Simulation summary

When K3WO4F [P-43m] is calculated with optB88-vdW, the calculated bandgap energy is 4.49 eV.
We ran RS-DDH on C$_{16}$H$_8$F$_6$O$_6$S$_2$ [P$\bar{1}$, #2] (at 3 GPa) and found that its calculated bandgap energy is 3.87 eV.
We ran AM05 on Cd$_5$ZnS$_3$Se$_3$ [P3m1, #156] and found that its calculated bandgap energy is 0.84 eV.
We ran HSE06 on intermetallic Ca$_4$CdSn$_2$ [R$\bar{3}$m, #166] (at 8 GPa) and found that its calculated bandgap energy is 0.00 eV.
We ran HSE06 on B1 YSe (+0.8% uniaxial strain along [001]) and found that its calculated bandgap energy is 0.00 eV. Measurements on unstrained YSe (Fm-3m) find a band gap of 0 eV (a metal, no gap).
We ran optB88-vdW on Al$_2$GeS [I$\bar{4}$2d, #122] (at 6 GPa) and found that its calculated bandgap energy is 1.13 eV.
We ran BLYP on β-Li$_3$N (+1.5% shear strain between [11-20] and [1-100]) and found that its calculated bandgap energy is 1.55 eV. In the lab, unstrained Li3N (P6/mmm) shows a band gap of 2.2 eV (300 K).
When rhombohedral KNbO$_3$ [R3m, #160] is calculated with HSE06, the calculated bandgap energy is 3.89 eV.
We ran HSE06 on Zn$_2$Hg$_4$SSe$_5$ [P3m1, #156] and found that its calculated bandgap energy is 0.28 eV.
When kesterite Cu$_2$ZnSnSe$_4$ is calculated with vdW-DF2, the calculated bandgap energy is 0.00 eV. As measured, Cu2ZnSnSe4 (I-4) has a band gap of 1.0 eV (kesterite, approximate value).
When Hf$_2$WNi$_4$Ge$_4$ (hafnium tungsten nickel germanide) [Immm, #71] is calculated with PBEsol, the calculated bandgap energy is 0.00 eV.
When Ga$_4$Al$_3$As$_7$ (gallium aluminum arsenide) [R3, #146] is calculated with HSE06, the calculated bandgap energy is 2.00 eV.
We ran r2SCAN on C$_6$H$_6$BIO$_2$ [P$\bar{1}$, #2] and found that its calculated bandgap energy is 3.70 eV.
When Cu2PbS2Te [Imm2] (at 1 GPa) is calculated with HSE06, the calculated bandgap energy is 0.00 eV.
We ran HSEsol on intermetallic MoFeGa [I4mm, #107] (remark: doubtful) and found that its calculated bandgap energy is 0.00 eV.
We ran HSE03 on Cu$_2$HgSiSeTe$_3$ [Cm, #8] and found that its calculated bandgap energy is 0.55 eV.
When Al$_6$Se$_5$S [P3m1, #156] (+3% biaxial strain in the (0001) plane) is calculated with LDA, the calculated bandgap energy is 1.04 eV.
We ran r²SCAN0 on Ga$_4$AlBAs$_6$ [P3m1, #156] and found that its calculated bandgap energy is 1.62 eV.
We ran optB88-vdW on Cu$_2$HgZrS$_2$Te$_2$ [C2, #5] (-2.25% uniaxial strain along [001], other dimensions held) and found that its calculated bandgap energy is 0.37 eV.
When Si$_2$PN$_3$ [P2$_1$, #4] is calculated with GW (G₀W₀@HSE06), the calculated bandgap energy is 3.34 eV.
When In5Br4I [C2/m] is calculated with HSE06, the calculated bandgap energy is 1.78 eV.
When In2Al5As4Sb3 [R3m] (+1.5% uniaxial strain along [0001], other dimensions held) is calculated with r2SCAN, the calculated bandgap energy is 0.00 eV.
When TaNbS$_2$Te$_2$ [P3m1, #156] is calculated with r²SCAN+D3(BJ), the calculated bandgap energy is 0.00 eV.
We ran LAK on WNb$_2$Ge$_2$Si$_4$ [C2/m, #12] (+2% uniaxial strain along [001]) and found that its calculated bandgap energy is 0.00 eV.